Calculated properties

Ti8N5 (space group P-4m2, tetragonal) was studied in r2SCAN, where its volume equals 11.6 Å³/atom.

Cd4SeS3 (space group P-43m, cubic) was studied in r²SCAN+D4, where its volume equals 25.9 Å³/atom.